Computed values

r2SCAN-D4//ωB97X-D3(BJ) predicts that gas-phase negative ion formation via e⁻ + GeH2(PH3) → GeH(PH3) + H⁻ (remark: not checked against measurements) has a thermochemical threshold at 0 K of 2.15 eV.
B2GP-PLYP-D3(BJ)//ωB97X-D3(BJ) predicts that B(PH3) → B + PH3 (gas phase) (remark: not checked against measurements; a ground state's spin is unsure) has a D_0 of 0.40 eV.
r2SCAN+rVV10 predicts that the band of the antisymmetric C-H stretch of CH3 bonded to C (5 modes per cell) at the reacting site after the step N-H* + Hf(NEtMe)4 → N-Hf(NEtMe)3* + HNEtMe on alpha-cristobalite SiO2 (101) surface carrying 4.9 × 10¹⁴ NH2/cm² (in-plane cell area of 1.6 nm²) (remark: such values missed their lab check in r2SCAN+rVV10; one of several forms of this termination; the product may have lower forms) has an intensity-weighted mean harmonic frequency of 3086 1/cm, a fundamental frequency in the Morse oscillator model of 2957 1/cm and a harmonic band position after H → D exchange of 2285 1/cm.
ωB97M-V//ωB97X-D3(BJ) predicts that the gas-phase dissociative ionization e⁻ + WCl2Br → WClBr⁺ + Cl + 2 e⁻ (remark: not checked against measurements) has a thermochemical threshold at 0 K of 12.43 eV.
DFT (r2SCAN) predicts that an O atom (bonded to 3 In and 1 Ga; 3.31 Å from the defect) at interstitial H (charge -1; as H on metal; nearest metals Ga at 1.6 Å, Ga at 2.1 Å, Ga at 3.1 Å, In at 3.2 Å and In at 3.2 Å) in amorphous indium gallium zinc oxide with an atomic ratio of In:Ga:Zn = 3:1:1 (remark: not checked against measurements; a learned potential made the glass; usually not the lowest form at this charge; without the cell's charged background, about 0.2 eV higher per unit of positive charge; with the core hole its sign may differ) has an initial-state chemical shift of the O 1s binding energy from its mean in the defect-free film of -0.10 eV and a ΔE_B(O 1s, initial state) with respect to the same site in the defect-free cell of -0.13 eV.
PBE0-D3(BJ) predicts that the gas-phase reaction GaH3(OH2) → GaH3 + H2O has a Ga-O internuclear distance to the outgoing ligand in the undissociated reactant of 2.212 angstrom, a Σ(Wiberg-Mayer bond orders) to the leaving ligand of 0.29, a relaxed stretching force constant of the bond being broken of 50 N/m, a Σq_Bader over the atoms of the leaving ligand, reactant state of 0.05 e and an unrelaxed electronic dissociation energy of 63 kJ/mol.
DFT (r2SCAN) predicts that a free-standing (001) nanofilm (thickness 1.18 nm) of tetragonal NbAs (I4_1md) (non-symmetric slab, 8 layers of atoms, niobium-terminated upper face decorated with ordered hydrogen adatoms (8.3 nm⁻²), at 300 K, current parallel to the more resistive <100> axis in the film plane) (remark: not checked against measurements; magnetic here, unlike the bulk, perhaps spuriously; functionals differ widely on its moments) has a width-normalized ballistic conductance at ΔE_F = -0.2 eV of 4.78 G₀/nm, a width-normalized ballistic conductance at ΔE_F = -0.1 eV of 4.35 G₀/nm, a width-normalized ballistic conductance at ΔE_F = +0.1 eV of 2.76 G₀/nm and a width-normalized ballistic conductance at ΔE_F = +0.2 eV of 2.15 G₀/nm.
r2SCAN+rVV10//rev-vdW-DF2 predicts that the reaction CH3CHCHC* → CH3CCHC* + H* on Al-terminated θ-CuAl2(001) (remark: not checked against measurements; the surface itself rearranges) has a surface reaction energy ΔE, each adsorbate in its own cell of 0.65 eV.
LC-ωPBE-D3(BJ)/SMD//B3LYP-D4 predicts that the aqueous cleavage of the Si-O bond of SiH(SiH3)2-OH (a cluster model of silicon) by HF with H3O⁺ (associative mechanism, 3 additional explicit waters, preformed etchant complex at 1 mol/L) (remark: this method missed its lab check) has a Δ‡G at 25 °C (greatest increase from the reactants or any preceding local minimum) of 43.1 kJ/mol and a log10 of the reaction rate per bond in 1/s from the Eyring equation at 25 °C with the preassociated etchant complex at 1 M of 5.3.
r2SCAN on r2SCAN+rVV10 geometries gives a C atom (in CH3; bonded to 3 H, and to Al and 2 Ru of the surface) of reacted Pt(MeCp)Me3 (split into C8H12Pt (on Al and Ru), CH3 (on Al and Ru) and H (on Ru)) on bare (110) face of RuAl (θ = 1.00 nm⁻²) (remark: other products may be lower) a Q_Bader of C (ground state) of -0.64 e, an atoms-in-molecules (AIM) charge on C with the core vacancy present and its charge counted of -1.30 e and a Bader electron gain ΔN of the adsorbate in response to core ionization (overestimates the transferred charge) of 0.68.
HISS predicts that a dangling bond on a Si atom with two Si-Ge bonds and one Si-Si bond near the interface of a HfO2/SiO2 gate stack on Si0.75Ge0.25(001) pseudomorphically strained to Si (0.6 Å into the Si0.75Ge0.25 from interface 4, the lower (001) face of Si0.75Ge0.25 against SiO2, total charge 0, reaction: Si-H + NH3 → Si-NH2 + H2) (remark: one path at one site in one model; the bonds that change differ from those named; an end point may not be fully relaxed; more than one step, with one saddle converged; the path dips below its end; not checked against measurements) has an E_a,rev of 1.22 eV.
binary-encounter-Bethe (BEB) theory on Hartree-Fock orbitals with an ωB97M-V threshold gives gaseous BH2(PH3) (name: dihydrido(phosphine)boron) (remark: not checked against measurements) a total electron-impact ionization cross section at 50 eV of 7.66 Å², a total electron-impact ionization cross section at 70 eV of 7.72 Å², a total electron-impact ionization cross section at 100 eV of 7.19 Å², a total electron-impact ionization cross section at 200 eV of 5.34 Å², a total electron-impact ionization cross section at 500 eV of 2.98 Å² and a total electron-impact ionization cross section at 1000 eV of 1.77 Å².
rev-vdW-DF2 gives the reaction MoHCp(CO)3(g) + 3/4 CH3OH(g) → Mo(s) + CpH(g) + 3/8 CH2CHCCH(g) + 3/2 CO2(g) + 3/4 HCHO(g) (remark: this method missed its lab check, putting depositions too far uphill) an electronic reaction energy ΔE_r of 1.06 eV, a reaction free energy ΔG(T = 200 °C, p_i = 1 bar for each gas) of -0.18 eV, a reaction free energy ΔG(T = 300 °C, p_i = 1 bar for each gas) of -0.42 eV and a reaction free energy ΔG(T = 400 °C, p_i = 1 bar for each gas) of -0.66 eV.
hybrid DFT (HSE06) gives Re on Hf's site in monoclinic HfO2 (P21/c) (net spin 3 μB at charge -2 and 2 μB at charge -3, in a metastable form at charge -3) (remark: one charge is never the lowest (negative U); the spin is unsure; such barriers missed their lab check, and real ones can be far lower) a classical electron-capture energy barrier from the crossing of the configuration-coordinate curves, initial charge -2 of 0.14 eV and a Marcus barrier for electron capture in charge state -2 of 0.14 eV.
harmonic transition-state theory on rev-vdW-DF2 gives Pt(CH2CHCH2)* → Pt(CH2CHCH)* + H* on Pt(111) (remark: this method missed its lab check on barriers; the barrier may be too low, as DFT didn't follow the whole path) a log10 of the rate constant of the forward reaction in s⁻¹ at 200 °C of 6.7, a log10 of the rate constant of the forward reaction in s⁻¹ at 300 °C of 7.8, a log10 of the rate constant of the forward reaction in s⁻¹ at 400 °C of 8.6 and a log10 of the backward rate constant in site⁻¹ s⁻¹ at 300 °C and unit coverages of 8.7.
DFT (r2SCAN) gives cubic Ir (Fm-3m) (pure shear stress on the (111) plane in the [-1-12] direction) (remark: past the first instability in r2SCAN) a shear stress (true) at 17.5% applied shear strain of 30.4 GPa, a shear stress (true) at 19.1% applied shear strain of 30.5 GPa, a shear stress (true) at 21% applied shear strain of 30.3 GPa and a shear stress (true) at 24.5% applied shear strain of 28.5 GPa.
PBEsol on HSE06 geometries predicts that an N vacancy (charge -1; 1.5 Å into the amorphous Si3N4 from the interface at the Ga face (0001) of GaN; nearest its centre are H at 1.2 Å, Si at 1.5 Å and Si at 1.8 Å) in a stack of Si3N4/GaN system (polar GaN orientations) (remark: atoms' shifts narrowly missed their lab check; one small model of the interface; a bond of the stack has broken) has an initial-state N 1s binding energy shift due to the defect, for a single atom 2.8 Å from the defect centre of -0.30 eV, an initial-state N 1s binding energy shift due to the defect, for a single atom 3.0 Å from the defect centre of -0.37 eV, an initial-state Ga 2p binding energy shift due to the defect, for a single atom 3.1 Å from the defect centre of -0.57 eV, an initial-state N 1s binding energy shift due to the defect, for a single atom 3.1 Å from the defect centre of -0.73 eV, an initial-state N 1s binding energy shift due to the defect, for a single atom 3.3 Å from the defect centre of -0.50 eV and an initial-state Ga 2p binding energy shift due to the defect, for a single atom 3.4 Å from the defect centre of -0.30 eV.
DFT (r2SCAN) gives S impurity at the coincidence-matched Cu(111)/Ta(110) (bcc) heterointerface (1 solute per 0.78 nm², 14:10 surface unit cell match, twist angle 10.2°, Ta strain 3.1% and -2.7%) (remark: not checked against measurements; an idealized interface, with no sites tried inside the Ta; the conductor would break within itself first) a free-surface segregation energy E_seg (substitutional site in bulk Cu → Ta fracture surface, negative if bound) of -4.43 eV.
HSE06 on r2SCAN geometries predicts that an O atom (bonded to 2 Ga and 1 Zn; 3.05 Å from the defect) at interstitial H (charge -1; as H on metal; nearest metals Zn at 1.7 Å, Zn at 1.7 Å, Ga at 2.8 Å, Ga at 3.0 Å and Ga at 3.4 Å) in amorphous indium gallium zinc oxide with an atomic ratio of In:Ga:Zn = 1:3:2 (remark: such values missed their lab check; a learned potential made the glass; usually not the lowest form at this charge) has a NQCC C_Q for ¹⁷O of -5.21 MHz.
rev-vdW-DF2 on r2SCAN+rVV10 geometries predicts that a-Si3N4 (over 5 realizations of a 112-atom cell) (remark: a learned potential made the glass) has a calculated median energy gap at the Gamma point, counting tail states of 2.81 eV.
transition-state theory on rev-vdW-DF2//r2SCAN+rVV10 predicts that the reaction Ru(tmm)(CO)3 → Ru(tmm)(CO)2* + CO* (Ru(tmm)(CO)3 = tricarbonyl(trimethylenemethane)ruthenium) at a full inhibitor layer of butylamine (bound by BuNH2 → C4H10N* + ½ H2; 6.1 per nm²) on bare Cu(111) surface (1.48 nm² surface unit cell, gas-phase pressure of 10 Pa) (remark: not checked against measurements; a surface atom is drawn up, over an unknown barrier; from a constrained structure, not a true saddle; with estimated vibrations) has a log10 of the first-order rate constant for reaction of the adsorbed species, in s⁻¹, at 250 °C of -33.6.
r2SCAN+rVV10//rev-vdW-DF2 gives an adlayer of atomic C on Ru(0001) (1.02 nm² cell) a mean energy of formation per adsorbate from CH4(g) and H2(g) at 13.8 per nm² of 2.57 eV and a mean energy of formation per adsorbate from CH4(g) and H2(g) at 15.7 per nm² of 2.83 eV.
hybrid DFT (HSE06) predicts that a hydrogen interstitial defect (H_{i}) in diamond cubic Si (Fd-3m) (charge 0, spin 1/2, about D3d symmetry, nucleus: Si with 4 Si at 2.35 to 2.36 Å, 4.46 Å from the atom with the most spin, mean of 6 alike) (remark: this charge is never the stable one; probably depends on the cell's size; the isotropic part lacks core polarization) has a ²⁹Si A-tensor principal component of least magnitude of -7.87 MHz, a ²⁹Si hyperfine parameter A_2 (principal values ordered by magnitude) of -7.99 MHz and a ²⁹Si A-tensor eigenvalue of greatest magnitude of -8.66 MHz.
DFT (r2SCAN) gives Si-terminated fluorite NiSi2(111) under a thin melt-quenched SiO2 layer (coverage 40 atoms/nm², average of 2 configurations, as-cut spacing of 0.78 Å between the top substrate layer and the next (Ni) layer, 151 Å² surface cell) (remark: not checked against measurements; a learned potential made the layer) a share of surface-reflected electrons that conserve k∥ of 0.60 and a fraction of electrons reflected into a different band of 0.37.